formula & case & functional & remark & isotropic hyperfine constant a of yttrium-89 [MHz] & ⁸⁹Y uniaxial hyperfine constant (A∥ − a$_{iso}$)/2 [MHz] \\
\hline
w-aluminium nitride & yttrium–nitrogen complex (Y$_{\mathrm{Al}}$–N$_{\mathrm{i}}$), charge +1, spin 1, about C1 symmetry, nucleus: Y with 6 N at 2.14 to 2.64 Å, part of the defect, 2.31 Å from the atom with the most spin & DD-PBE0 on HSE06 geometries & the isotropic part lacks core polarization & 6.63 & -2.20 \\